compound & method & remark & result \\
\hline
P6/mmm ThNi2(10-10) on P-3m1 TiTe2(0001) & r²SCAN+rVV10 & - & separation work 2.12 J m-2; closest atomic contact across the interface 2.41 angstrom; CPD -0.57 eV \\
Co₂FeAl(110)/La₂Hf₂O₇(110) interface & r²SCAN+rVV10 & this method failed a lab check: work of separation & separation work 0.90 J m-2 \\
CoAl(110)–TaSi₂(0001) (C40 structure) interface & r²SCAN+rVV10 & - & ideal work of separation (W_sep) 4.23 J m-2; work of adhesion (capped at twice the metal surface energy) 4.23 J m-2; Young's contact angle 54 deg; interfacial separation 2.07 angstrom \\
Rh₂P(111)/TaSe₃(001) interface & r²SCAN+rVV10 & - & separation work 1.28 J m-2; closest atomic contact across the interface 2.46 angstrom; CPD -0.84 eV \\
HfSe₃(001)/YNbO₄(010) interface & r²SCAN+rVV10 & - & separation work 0.35 J m-2; closest atomic contact across the interface 3.15 angstrom; interface dipole -0.28 eV \\
P63/mcm Ti5Si3(10-10) on I4/mmm VNi3(001) & r²SCAN+rVV10 & - & separation work 5.10 J m-2; closest atomic contact across the interface 2.31 angstrom; CPD 0.07 eV \\
P63mc BeO(11-20) on Pnnm CaBr2(110) & r²SCAN+rVV10 & - & separation work 0.25 J m-2; closest atomic contact across the interface 2.44 angstrom; interface dipole 0.00 eV \\
cubic GaN(110)/ScNiBi(110) interface & r²SCAN+rVV10 & - & separation work 1.97 J m-2; closest atomic contact across the interface 2.04 angstrom; interface dipole 0.48 eV \\
ErSb(100)/TiIr₃(100) interface & r²SCAN+rVV10 & - & separation work 3.06 J m-2; closest atomic contact across the interface 2.65 angstrom; CPD -1.03 eV \\
cubic ZnS(110)/GdScO₃(100) interface & r²SCAN+rVV10 & - & separation work 1.28 J m-2; closest atomic contact across the interface 1.97 angstrom; interface dipole 1.32 eV \\
R-3m KPrS2(10-14) on F-43m InP(110) & r²SCAN+rVV10 & - & separation work 0.60 J m-2; closest atomic contact across the interface 2.65 angstrom; interface dipole -1.33 eV \\
Nb₃B₄(001)/InP(110) interface & r²SCAN+rVV10 & this method failed a lab check: work of separation & separation work 2.72 J m-2 \\
Al(001)–HfSi₂(111) (C49 structure) interface & r²SCAN+rVV10 & - & ideal work of separation (W_sep) 1.91 J m-2; work of adhesion (capped at twice the metal surface energy) 1.91 J m-2; Young's contact angle 53 deg; interfacial separation 1.79 angstrom \\
SrTe(100)/Ba₂HfS₄(001) interface & r²SCAN+rVV10 & - & separation work 0.95 J m-2; closest atomic contact across the interface 2.96 angstrom; interface dipole 0.90 eV \\
Fm-3m Cu(111) on Immm V3B4(001) & r²SCAN+rVV10 & - & separation work 3.70 J m-2; closest atomic contact across the interface 2.38 angstrom; CPD 0.91 eV \\
AlSb(100)/InGaAs₂(100) [zincblende (110)] interface & r²SCAN+rVV10 & - & separation work 1.33 J m-2; closest atomic contact across the interface 2.39 angstrom; interface dipole 0.68 eV \\